r2SCAN+rVV10 predicts that the (101̄0) surface plane of K₆MgO₄ (P6₃mc, hexagonal) has a surface energy of 0.4 J/m².
r2SCAN+rVV10 predicts that the (100) surface plane of praseodymium monophosphide (Fm3̄m, cubic) has a surface energy of 0.9 J/m².
r2SCAN+rVV10 gives the (021) surface plane of PbBi₃S₆ (Cmc2₁, orthorhombic) a surface energy of 0.3 J/m².
r2SCAN meta-GGA gives the (101) surface plane of PbCu₇In₈Te₁₆ (I4̄, tetragonal) a surface energy of 0.2 J/m².
r2SCAN+D4 predicts that the (100) surface plane of silicon monotelluride (Pnma, orthorhombic) has a surface energy of 0.2 J/m².
r2SCAN meta-GGA predicts that the (211) surface plane of CaMg₄Au₂ (P4₂/mnm, tetragonal) has a surface energy of 0.8 J/m².
r2SCAN meta-GGA predicts that the (311) surface plane of CaAu₅ (F4̄3m, cubic) has a surface energy of 0.9 J/m².
r2SCAN meta-GGA predicts that the (101̄0) surface plane of LaNi₆Ge₄ (P6̄m2, hexagonal) (no spin) has a surface energy of 1.5 J/m².
r2SCAN meta-GGA predicts that the (001) surface plane of Ti₂MoIn (P4/mmm, tetragonal) has a surface energy of 1.6 J/m².
r2SCAN meta-GGA predicts that the (101̄0) surface plane of Sr₃BiN (P6₃/mmc, hexagonal) has a surface energy of 0.5 J/m².
r2SCAN meta-GGA gives the (0001) surface of YZrNi8B2 (P6/mmm) (no spin) a surface energy of 2.1 J/m².
r2SCAN meta-GGA gives the (101̄0) surface plane of lithium niobate-type magnesium metagermanate a surface energy of 1.6 J/m².
r2SCAN+rVV10 gives the (102) surface plane of ZrCuSiAs-type LaZnAsO a surface energy of 0.8 J/m².
r2SCAN meta-GGA gives the (102) surface plane of Fe₁₅GaGe₄ (P4/mmm, tetragonal) a surface energy of 2.2 J/m².
r2SCAN meta-GGA predicts that the (100) surface plane of ordered PtSe₀.₅S₀.₅ (P4̄m2, tetragonal) has a surface energy of 0.9 J/m².
r2SCAN+rVV10 predicts that the (114) surface of Ag3SiTe4 (I-42m) has a surface energy of 0.4 J/m².
r2SCAN meta-GGA gives the (110) surface plane of CaYRuH₆ (F4̄3m, cubic) a surface energy of 0.7 J/m².
r2SCAN meta-GGA gives the (100) surface plane of Y₂Pt₄AlSi₃ (P4̄m2, tetragonal) a surface energy of 1.5 J/m².
r2SCAN meta-GGA gives the (021) surface of Zn2Ta2O7 (C2/m) (remark: perhaps lowered by a distortion) a surface energy of 0.7 J/m².
r2SCAN meta-GGA predicts that the (111) surface plane of TiMoB₂ (Amm2, orthorhombic) has a surface energy of 3.2 J/m².
r2SCAN+rVV10 gives the (110) surface plane of AgCuHgGeS₄ (I4̄, tetragonal) a surface energy of 0.6 J/m².
r2SCAN+rVV10 gives the (114) surface plane of defect chalcopyrite HgAl₂Se₄ a surface energy of 0.7 J/m².
r2SCAN meta-GGA predicts that the (100) surface plane of Mo₂BeB (Amm2, orthorhombic) has a surface energy of 3.6 J/m².
r2SCAN meta-GGA predicts that the (110) surface of beta-MgAgSb (P4/nmm) has a surface energy of 0.5 J/m².